According to LDA, a gallium substitutional on mercury (Ga_Hg) in rhombohedral ordered Mg0.5Hg0.5S (R3m, no. 160) (biaxially strained by +1.5% in the (0001) plane ({111} in cubic notation), substituted fraction 1/7) has a substitution energy of -0.6 eV.
According to PET-OMat-S (machine-learned potential), neutral antisite molybdenum on the tantalum sublattice (Mo_Ta) (site 2 of 3) in trigonal Ta5MoN6 (tantalum molybdenum nitride) (P-31m, no. 162) (36-atom supercell, referenced to the pure elements) has an E_form of 0.8 eV.
According to GGA-PBEsol, trigonal CsRbSnF6 (cesium rubidium tin fluoride) (P3m1, no. 156) (remark: doubtful) has a mh* (harmonic average over directions) of 8.160 m_e.
According to r²SCAN+D3(BJ), a nanosheet of 2H-WSSe (P63mc, no. 186) (4 ML) has a cleavage energy of 0.6 J/m2.
According to GGA-PBE, monoclinic nickel tungstate has a minimum distance between any two atoms of 1.828 angstrom.
According to PBE0@PBE, a nanosheet of trigonal HfZr2Se6 (hafnium zirconium selenide) (P-31m, no. 162) (2 ML) has a calculated E_gap of 1.8 eV.
At the LDA level, a nanosheet of rhombohedral ZnTiSb2 (zinc titanium antimonide) (R3m, no. 160) (2 ML) (remark: doubtful: the gap is so narrow that the bands may be crossed or inverted) shows a calculated E_gap of 0.0 eV.
According to PET-MAD-S 1.6 (machine-learned potential), a neutral silicon interstitial (Si_i) in monoclinic ordered Ge0.25Si0.75 (C2/m, no. 12) (germanium-rich, 32 atoms/cell) has an E_form of 4.2 eV.
According to LDA, a (11-20) slab of trigonal cobalt disilicide (P-3m1, no. 164) (film 7.0 angstroms in thickness) has a work function φ of 4.9 eV. When CoSi2 (Fm-3m) is measured, the work function is 4.4 eV (approximate mid-value of reported values).
At the SevenNet-0 (machine-learned potential) level, the (010) surface of orthorhombic TiNiSi (Pnma) (3.7 Å film) shows a specific surface energy of 1.9 J/m2.
At the PET-OMAD-S (machine-learned potential) level, a hafnium substitutional on scandium (Hf_Sc) in orthorhombic scandium tantalate (Pnc2, no. 30) (1 of 4 replaced) shows a substitution energy of 0.4 eV.
At the GGA-PBE level, trigonal ScIn3Al2N6 (scandium indium aluminum nitride) (P3m1, no. 156) shows an a of 3.415 angstrom and a c of 16.61 angstrom.